Computed values

Crystal  Symmetry  System  Method  Result
Si2P4O3F2  P21  gap: G0W0, wavelength: 589, thickness: 500  r2SCAN+rVV10 with independent particles and G0W0's gap  spread of the absorption onset energy E_onset between polarisations 1.78 eV; absorption coefficient at 589 nm 7.02 per μm; maximum theoretical power conversion efficiency (PCE) of a solar absorber layer 500 nm thick 21.1 %; high-frequency dielectric constant ε∞ in the independent-particle approximation 4.81
Hg₃GeF₆  C2/m  -  r2SCAN with independent particles and HSE06's gap  spread of the absorption onset energy E_onset between polarisations 0.69 eV